Calculated properties

Crystal & Space group & System & Functional & Remark & Result \\
\hline
Y2Zn17 & R-3m & - & optB86b-vdW & - & reflectance at 589 nm 66.14 %; refractive index at 589 nm 4.247; optical constant k at λ = 589 nm 4.758; refractive index at 193 nm 0.398; optical constant k at λ = 193 nm 2.046 \\
CoSbTe & Pmn21 & same cell size and shape as IrSbTe & OFR2 & - & reflectance at 589 nm 56.60 %; refractive index at 589 nm 4.421; optical constant k at λ = 589 nm 3.370; refractive index at 193 nm 1.252; optical constant k at λ = 193 nm 1.877 \\
In2AlAs3 & Cmcm & - & r²SCAN & - & reflectance at 589 nm 49.02 %; refractive index at 589 nm 4.766; optical constant k at λ = 589 nm 2.036; refractive index at 193 nm 1.281; optical constant k at λ = 193 nm 2.130 \\
Al2NP & R3m & +1.6% biaxial strain parallel to (10-10) & rev-vdW-DF2 & - & reflectance at 589 nm 24.61 %; refractive index at 589 nm 2.960; optical constant k at λ = 589 nm 0.156; refractive index at 193 nm 2.173; optical constant k at λ = 193 nm 2.215 \\
Rh8CuNi & P4/mmm & at 16 GPa & MS-PBEl & - & reflectance at 589 nm 81.18 %; refractive index at 589 nm 2.213; optical constant k at λ = 589 nm 6.059; refractive index at 193 nm 0.889; optical constant k at λ = 193 nm 2.019 \\
HfPd4Al3 & R-3m & - & LAK & - & reflectance at 589 nm 53.49 %; refractive index at 589 nm 2.667; optical constant k at λ = 589 nm 3.080; refractive index at 193 nm 1.786; optical constant k at λ = 193 nm 1.874 \\
SrAu5Zn & I-4m2 & - & r²SCAN & - & reflectance at 589 nm 68.48 %; refractive index at 589 nm 2.019; optical constant k at λ = 589 nm 4.063; optical constant k at λ = 193 nm 1.494 \\
SnNi2AuIn2 & Cmmm & - & r²SCAN & - & reflectance at 589 nm 50.56 %; refractive index at 589 nm 2.703; optical constant k at λ = 589 nm 2.856; refractive index at 193 nm 1.084; optical constant k at λ = 193 nm 1.981 \\
Hf2IrRhMn2Ga2 & P-4m2 & - & GGA-PBEsol & - & reflectance at 589 nm 50.32 %; refractive index at 589 nm 3.735; optical constant k at λ = 589 nm 2.766; refractive index at 193 nm 1.668; optical constant k at λ = 193 nm 2.205 \\
Hf2Ta6SiGe3 & C2 & - & r²SCAN & - & reflectance at 589 nm 49.79 %; refractive index at 589 nm 3.688; refractive index at 193 nm 2.569; optical constant k at λ = 193 nm 2.085 \\
Mg2ZnSnO4 & C2/m & - & HSE & doubtful: the result may have an error that comes from the set-up or the analysis & reflectance at 589 nm 31.21 % \\
In4NP3 & Pmm2 & - & r²SCAN & - & reflectance at 589 nm 29.49 %; refractive index at 589 nm 3.284; optical constant k at λ = 589 nm 0.525; refractive index at 193 nm 1.741; optical constant k at λ = 193 nm 2.356 \\
ScAgGa & P-6m2 & - & r²SCAN & - & reflectance at 589 nm 54.50 %; refractive index at 589 nm 2.185; optical constant k at λ = 589 nm 3.011; refractive index at 193 nm 1.248; optical constant k at λ = 193 nm 2.149 \\
Ni4Cu2InGa & I4/mmm & on the lattice of Pt4Cu2InGa & GGA-PBEsol & - & reflectance at 589 nm 53.15 %; refractive index at 589 nm 2.591; optical constant k at λ = 589 nm 3.038; refractive index at 193 nm 0.989; optical constant k at λ = 193 nm 1.993 \\
Ta4FeP & P4/mcc & - & LDA & - & reflectance at 589 nm 52.25 %; refractive index at 589 nm 4.110; optical constant k at λ = 589 nm 2.884; refractive index at 193 nm 2.172; optical constant k at λ = 193 nm 2.292 \\
Ba2AsTaO6 & Fm-3m & - & HSE06+BSE & - & reflectance at 589 nm 19.81 %; refractive index at 589 nm 2.604 \\
RbKNaAs & P63mc & same cell size and shape as RbKNaSb & GGA-PBEsol & - & reflectance at 589 nm 34.05 %; refractive index at 589 nm 1.954; optical constant k at λ = 589 nm 1.768; refractive index at 193 nm 0.946; optical constant k at λ = 193 nm 0.857 \\
Ti4RhCu & Cmmm & - & r²SCAN & - & reflectance at 589 nm 63.10 %; refractive index at 589 nm 3.410; optical constant k at λ = 589 nm 4.186; refractive index at 193 nm 1.072; optical constant k at λ = 193 nm 2.353 \\
Nb4LiAlC2 & P-6m2 & on the lattice of Nb4ZnAlC2 & GGA-PBEsol & - & reflectance at 589 nm 43.02 %; refractive index at 589 nm 3.184; optical constant k at λ = 589 nm 2.201; refractive index at 193 nm 1.865; optical constant k at λ = 193 nm 2.080 \\
URh2Si2 & P4/nmm & - & GGA-PBEsol & - & reflectance at 589 nm 56.81 %; refractive index at 589 nm 2.892; optical constant k at λ = 589 nm 3.412; refractive index at 193 nm 2.059; optical constant k at λ = 193 nm 1.882; min. optical phonon freq. at Γ (imag. as negative) 53.74 1/cm \\
Ir7Hg & Fm-3m & - & MVS & - & reflectance at 589 nm 75.67 %; refractive index at 589 nm 2.401; optical constant k at λ = 589 nm 5.283; refractive index at 193 nm 1.063; optical constant k at λ = 193 nm 1.761 \\
TaCu5 & P4/mmm & - & r²SCAN & - & reflectance at 589 nm 72.34 %; refractive index at 589 nm 1.614; optical constant k at λ = 589 nm 4.062; optical constant k at λ = 193 nm 2.059 \\
ThCuPO & P4/nmm & +2% biaxial strain parallel to (110) & WC & - & reflectance at 589 nm 46.10 %; refractive index at 589 nm 4.448; optical constant k at λ = 589 nm 1.824; refractive index at 193 nm 2.060; optical constant k at λ = 193 nm 2.137 \\
In5Bi3S3 & Pmm2 & - & r²SCAN & - & reflectance at 589 nm 37.42 %; optical constant k at λ = 589 nm 1.495; refractive index at 193 nm 1.087; optical constant k at λ = 193 nm 1.703 \\